r2SCAN gives a Ga atom (bonded to 4 O; 3.50 Å from the defect) at an O vacancy (charge 0; the missing O was bonded to 3 Ga; nearest metals Ga at 1.4 Å, Ga at 1.9 Å, Ga at 2.7 Å, Zn at 3.2 Å and Ga at 3.5 Å) in amorphous Ga-Zn oxide (Ga:Zn = 2:1) (remark: such values missed their lab check; a learned potential made the glass) a ⁷¹Ga QCC (C_Q) of 9.6 MHz and a ηQ of 0.52.
r2SCAN gives a Ga atom (bonded to 4 O at 1.81 to 1.87 Å) in glassy Ga2O3 (quenched structure 7, no defects) (remark: such values missed their lab check; a learned potential made the glass) a ⁷¹Ga QCC (C_Q) of 9.6 MHz and a ηQ of 0.69.
LAK on r²SCAN geometries gives a Ga atom (bonded to 4 O and 1 H; to 4 O without the defect; 1.76 Å from the defect) at an O vacancy with one H 2.2 Å away (charge -1; as H on metal; the missing O was bonded to 2 Ga and 1 Zn; the metals nearest to the vacant site are Ga at 1.4 Å, Ga at 1.6 Å, Zn at 2.4 Å, Ga at 2.7 Å and Zn at 3.1 Å) in a-GaZnO (Ga:Zn = 5:1) (remark: such values missed their lab check; a learned potential made the glass; metals trap two of the electrons) a ⁷¹Ga QCC (C_Q) of 24.6 MHz.
r2SCAN predicts that a Ga atom (bonded to 4 O; to 5 O without the defect; 2.46 Å from the defect) at interstitial H (charge -1; as a hydroxyl; nearest metals Ga at 2.4 Å, In at 2.4 Å, Ga at 2.5 Å, Zn at 2.6 Å and Ga at 2.7 Å) in a-In–Ga–Zn–O with cation ratio In:Ga:Zn = 1:4:1 (remark: such values missed their lab check; a learned potential made the glass; metals trap two of the electrons, and in HSE06 such forms are almost never as stable as charge +1) has a ⁷¹Ga QCC (C_Q) of 15.7 MHz and a ηQ of 0.59.